Simulation summary

[r²SCAN+rVV10] rhombohedral platinum selenide (PtSe) in R-3m, (10-110) slab, a half-occupied layer of Se termination above Pt: surface formation energy = 0.67 J m⁻²
[r2SCAN] hexagonal BaAg2 intermetallic in P6/mmm, (0001) slab, a half-occupied layer of Ba termination above 2 Ag: displacement of surface barium atoms away from the middle of the slab = -0.30 Å
[r²SCAN with HSE06 band edges] chalcopyrite Ga2AsP in I-42d, interstitial H: ZPL energy for electron capture by the 0 charge state = 1.43 eV, reorganisation energy λ for electron capture by a centre of charge 0 = 1.54 eV
[HSE06] 2H-MoS2 in P63/mmc, F on S's site next to Se on S's site: association energy (isolated defects minus complex) for Fermi energy at the valence band edge = 0.01 eV
[r2SCAN] Y3Zn3Al2 in Cmcm, (001) surface, ending in Y over Al and, on the other side, ending in YZn over Y: average surface energy = 1.18 J m⁻², half the trace of the mean surface stress tensor (tensile positive) = 1.0 N/m
[r2SCAN] tetragonal Lu2Si2O7 in P43212, (001) slab, a half-occupied layer of Lu2Si2O2 termination above O, O, O, O, O, Lu2Si2O2, O, O, O, O, O, Lu2Si2O2, O, O, O, O, O and Lu2Si2O2, from the bulk band edges: electron affinity (EA) = 0.63 eV
[HSE06] monoclinic calcium aluminum phosphide (Ca3Al2P4) in C2/c, Ca-site Li, Wyckoff position 8f (0.12, 0.37, 0.97): acceptor level (−1/0) above Ev = 0.02 eV, acceptor level (−1/0) below Ec = 1.91 eV
[r²SCAN+rVV10] monoclinic As2TeSe2 in C2/m, (100) slab, Te termination above As, from the bulk band edges: valence band maximum below the vacuum level = 4.99 eV